Crystal  Space group  Theory  Result
cubic LiSiSb  F-43m  DFT (r2SCAN)  total magnetic moment per atom 0.00 Bohr magnetons per atom
monoclinic AlNaSi$_2$S$_6$  Cc  DFT (r2SCAN)  computed band gap E$_g$ 3.34 eV
Sr7Cl2F12  P-6  DFT (r2SCAN)  ε$_s$ 9.1
hexagonal CrLi$_2$O$_2$F  P6$_3$/mmc  r2SCAN+U  atomic volume 8.6 Å³ per atom